Q: What does PBEsol give for a gallium-for-silicon substitution in Zn$_{2}$SnSiO$_{6}$ in P2$_{1}$/c (1 of 4 replaced)?
A: The substitution energy is 4.47 eV.

Q: What does Stillinger-Weber (force field) give for the (100) surface of Cd2ZnSSe2 in I-4m2 (10.5 Å film)?
A: The surface energy is 0.87 J/m2.

Q: What does PET-OMat-S (machine-learned potential) give for the (110) face of BeFeNiSi in F$\bar{4}$3m (film thickness 3.8 Å)?
A: The surface energy is 2.07 J/m2.

Task: estimate the PBEsol result for B$_{6}$N$_{3}$AsP$_{2}$ in Cm.
Answer: mean distance from P to its 4 nearest neighbours 1.898 Å and mean distance from As to its 4 nearest neighbours 2.008 Å

Measurements on TaC (phase not stated) find a mean surface energy of 1.29 J/m² (1373 K).
Q: What does PBEsol give for the (11-20) surface of WC-type TaC in P-6m2 (6.0 Å film)?
A: The surface energy is 2.86 J/m2.

Task: estimate the PBEsol result for a (111) film of Ta (about 10 Å thick, with Au for the outermost Ta).
Answer: work function 4.66 eV

Q: What does rVV10 give for an ultrathin sheet of GeSb$_{2}$Te$_{4}$ in R3m (1 layer thick) (remark: doubtful)?
A: The ionization energy is 5.35 eV.

Q: What does PBE give for the (11$\bar{2}$0) face of NiAs-type CrSb in P6$_{3}$/mmc (film thickness 8.0 Å)?
A: The density of states within about 0.4 eV of the Fermi level is 0.618 states/eV per atom, the spin polarisation near the Fermi level is 42.55 % and the largest spin moment on one atom is 3.311 μB.

Task: estimate the r2SCAN result for the (11$\bar{2}$0) face of PdTeSe in P3m1 (film thickness 7.9 Å).
Answer: density of states within about 0.2 eV of the Fermi level 0.480 states/eV per atom

Task: estimate the r2SCAN result for the (010) face of HfTiN in Cmmm (film thickness 3.7 Å).
Answer: mean distance to the nearest neighbour 2.095 Å, distance between the film's outermost nuclei 2.841 Å and shortest distance between two atoms 2.072 Å

Task: estimate the BLYP result for a fluorine-for-nitrogen substitution in Ti$_{2}$CN in R$\bar{3}$m (1 of 7 replaced).
Answer: density of states within about 0.4 eV of the Fermi level 0.338 states/eV per atom

Q: What does r2SCAN give for a substitutional chlorine atom in Te in P3$_{1}$21 (1 of 27 replaced) (remark: doubtful: it includes the strain energy of another functional's geometry)?
A: The substitution energy is -0.10 eV.

Q: What does r²SCAN+D3(BJ) give for Sn4Se5S3 in Cm?
A: The calculated smallest direct gap is 1.245 eV.

Q: What does HSE06@PBE give for an ultrathin sheet of In$_{2}$SeS in R3m (1 layer thick)?
A: The calculated band gap is 2.45 eV.

Task: estimate the r2SCAN result for a neutral In vacancy (site 1 of 3) in In3Al2P3As2 in Cm (30-atom cell).
Answer: mean outward shift of the defect site's first shell of neighbours -0.274 Å and largest shift of a host atom 0.393 Å

Task: estimate the PBEsol result for a tantalum-for-niobium substitution in BaNb$_{3}$O$_{6}$ in R3m (1 of 9 replaced).
Answer: density of states within about 0.4 eV of the Fermi level 0.399 states/eV per atom

Experiment gives Mn3O4 (I41/amd) a = 5.75, c = 9.42 Å (tetragonal).
Task: estimate the PBE result for Mn$_{3}$O$_{4}$ in I4$_{1}$/amd (remark: not the ground state).
Answer: lattice constant a 5.819 Å and lattice constant c 9.613 Å

Task: estimate the PET-MAD-S 1.6 (machine-learned potential) result for WGe$_{2}$ in I4/mmm.
Answer: volume 15.0 Å³/atom

Q: What does LDA give for the (010) face of NbMnP in Pnma (film thickness 7.1 Å)?
A: The density of states within about 0.2 eV of the Fermi level is 0.947 states/eV per atom, the spin polarisation near the Fermi level is -19.45 % and the largest spin moment on one atom is 2.608 μB.

Task: estimate the MACE-MPA-0 (machine-learned potential) result for a carbon-for-nitrogen substitution in ZrNbN$_{2}$ in P$\bar{6}$m2 (1 of 18 replaced).
Answer: substitution energy 1.49 eV

Q: What does r2SCAN give for an ultrathin sheet of La$_{2}$O$_{2}$Bi$_{2}$Se$_{3}$S (remark: doubtful: it includes the strain energy of another functional's geometry)?
A: The formation energy is -1.93 eV/atom.

Q: What does PBE give for AgBaF$_{3}$ in Pm$\bar{3}$m?
A: The calculated band gap is 0.26 eV.

Task: estimate the r2SCAN result for a phosphorus-for-silicon substitution (site 5 of 5) in Si$_{5}$C$_{3}$Ge$_{2}$ in Cm (1 of 15 replaced).
Answer: lattice constant a 11.48 Å, lattice constant b 3.349 Å, lattice constant c 8.341 Å, mean distance from the doped site to its nearest neighbour 1.832 Å and change in volume per atom -0.279 %

Q: What does PBE+D3(BJ) give for an ultrathin sheet of TiSTe in P3m1 (1 layer thick)?
A: The mean distance to the nearest neighbour is 2.525 Å, the height between the outermost atoms is 3.160 Å and the lattice constant a is 3.529 Å.

Q: What does LDA give for a neutral In vacancy in Sc3InN4 in I4/mmm (32-atom cell, from the pure elements) (remark: doubtful: it includes the strain energy of another functional's geometry)?
A: The formation energy is 4.96 eV.

Q: What does PBEsol give for HfSn$_{3}$O$_{8}$ in P3m1?
A: The volume is 29.1 Å³/atom.

As measured, Cd (phase not stated) has a mean surface energy of 0.675 J/m² (563 to 573 K).
Q: What does CHGNet 0.3.0 (machine-learned potential) give for the (10$\bar{1}$0) face of hcp Cd (film thickness 15.2 Å)?
A: The surface energy is 0.20 J/m2.

Q: What does PBEsol give for a neutral vacancy on the scandium sublattice (site 1 of 2) in Sc$_{3}$AlN$_{4}$ in R$\bar{3}$m (32-atom supercell) (remark: doubtful: the moment doesn't fit the electron count, so bands are partly filled on this k-mesh)?
A: The net spin moment of the cell is 1.132 μB and the largest spin moment on one atom is 0.140 μB.

Q: What does PBEsol+D3 give for an ultrathin sheet of SnSSe in C2/m (1 layer thick)?
A: The ionization energy is 6.28 eV.

Q: What does PBEsol give for the (10-10) surface of MoN in P63/mmc (4.9 Å film)?
A: The mean distance to the nearest neighbour is 2.069 Å, the distance between the film's outermost nuclei is 3.782 Å and the shortest distance between two atoms is 2.066 Å.

Task: estimate the PBEsol result for L11 NiCu.
Answer: mean Fermi velocity 3.545 10⁵ m/s and largest spin moment on one atom 0.165 μB

Task: estimate the PBEsol result for the (100) face of PdNiGe$_{2}$ in Pmn2$_{1}$ (film thickness 7.0 Å).
Answer: work function 4.61 eV